Computed values

crystal, system, theory, remark, mean in-plane Young's modulus of the sheet [N/m]
Sn2SSe3, sheet, PBEsol, "doubtful: the cells may differ in a second way, such as a distortion that only some of them made, so their differences needn't come from the stated change", 63.15
CdSe, sheet, PBE, -, 53.58